Simulation summary

Within DFT-r2SCAN, the (100) surface plane of HfSi₂ (No. 70) is found to have an E_surf of 1.7 J/m².
The (331) surface plane of Nb₁₂Ge₃Sb (No. 202) was studied in DFT-r2SCAN, where its E_surf equals 2.0 J/m².
Within DFT-r2SCAN, the (0001) surface plane of WSnBa₂O₆ (No. 148) (remark: perhaps lowered by a distortion) is found to have an E_surf of 0.3 J/m².
Within DFT-r2SCAN, the (001) surface plane of CrB-type TaB is found to have an E_surf of 3.6 J/m².
Within DFT-r2SCAN, the (001) surface plane of Sc₃C₄ (No. 83) is found to have an E_surf of 1.5 J/m².
The (110) surface of CuS (F-43m) was studied in DFT-r2SCAN, where its E_surf equals 0.6 J/m².
Within r2SCAN+rVV10, the (110) surface plane of Pb₄CaSe₅ (No. 139) is found to have an E_surf of 0.4 J/m².
Within r2SCAN+rVV10, the (100) surface of BeSi2CN2 (I-4m2) is found to have an E_surf of 3.2 J/m².
Within DFT-r2SCAN, the (111) surface plane of double perovskite IrYSr₂O₆ (No. 14) (remark: perhaps lowered by a distortion) is found to have an E_surf of 1.3 J/m².
Within DFT-r2SCAN, the (110) surface plane of Cu₃Ba₄Si₂₀ (No. 223) is found to have an E_surf of 1.0 J/m².
The (0001) surface plane of ordered InSe₀.₇₅S₀.₂₅ (No. 186) was studied in r2SCAN+rVV10, where its E_surf equals 0.1 J/m².
Within DFT-r2SCAN, the (112) surface plane of InPt₃Y₃Sb₂ (No. 44) is found to have an E_surf of 1.2 J/m².
The (001) surface plane of ordered Ta₀.₂Nb₀.₈C (No. 87) was studied in DFT-r2SCAN, where its E_surf equals 1.6 J/m².
The (111) surface plane of Bi₂MgCs₄ (No. 61) was studied in DFT-r2SCAN, where its E_surf equals 0.2 J/m².
The (110) surface plane of CuNi₃Fe₄ (No. 139) was studied in DFT-r2SCAN, where its E_surf equals 2.4 J/m².
Within DFT-r2SCAN, the (010) surface of TaNb6Al (Pmm2) is found to have an E_surf of 2.4 J/m².
Within DFT-PBEsol, the (022̄1) surface plane of Ta₉C₅ (No. 166) is found to have an E_surf of 3.3 J/m².
Within r2SCAN+rVV10, the (213̄1) surface plane of RhPS (No. 146) (remark: may be polar) is found to have an E_surf of 1.8 J/m².
The (001) surface plane of AlIrTa (No. 63) was studied in DFT-r2SCAN, where its E_surf equals 2.4 J/m².
The (111̄) surface plane of NbTiSrTl₅Se₈ (No. 4) was studied in r2SCAN+rVV10, where its E_surf equals 0.3 J/m².
The (102) surface plane of AuMgAgSiTe₄ (No. 82) was studied in r2SCAN+rVV10, where its E_surf equals 0.4 J/m².
Within DFT-r2SCAN, the (111) surface plane of chalcopyrite SnBeP₂ (remark: may be polar) is found to have an E_surf of 1.1 J/m².
The (103) surface plane of RhLiGeO₄ (No. 74) was studied in DFT-r2SCAN (remark: may be polar), where its E_surf equals 1.5 J/m².
Within r2SCAN+rVV10, the (001) surface plane of In₂CsSb₂ (No. 71) is found to have an E_surf of 0.2 J/m².
Within DFT-r2SCAN, the (100) surface plane of ReZr₈ (No. 12) is found to have an E_surf of 1.7 J/m².
The (110) surface of Bi2GeO5 (Cmc21) was studied in DFT-r2SCAN, where its E_surf equals 0.9 J/m².
The (101̄4) surface plane of PbBa₂SbO₆ (No. 148) was studied in DFT-r2SCAN, where its E_surf equals 0.7 J/m².
The (103) surface plane of GaCsSb₄ (No. 62) was studied in r2SCAN+rVV10, where its E_surf equals 0.6 J/m².
Within r2SCAN+rVV10, the (011̄2) surface plane of CsGe₇P₁₅ (No. 160) (remark: may be polar) is found to have an E_surf of 0.8 J/m².
Within DFT-r2SCAN, the (112̄2) surface plane of Ga₃WTa₄C (No. 182) is found to have an E_surf of 2.5 J/m².
Within DFT-r2SCAN, the (101̄0) surface plane of Rb₂Si₄O₉ (No. 176) is found to have an E_surf of 1.1 J/m².
The (100) surface plane of MgAgAs-type PtLuSb was studied in DFT-r2SCAN, where its E_surf equals 1.3 J/m².